[PBEsol] beta-trigermanium tetranitride (#176): atomic volume = 12 A^3/atom
[PBE+D3(BJ)] AlB3N3As (Pmm2): atomic volume = 12 A^3/atom